Calculated properties

Formula	Symmetry	System	Theory	Formation energy [eV]
Al3VZr2	R-3m	neutral Al monovacancy (v(Al)), 24-atom cell, chemical potentials of the pure elements	GGA-PBEsol	2.74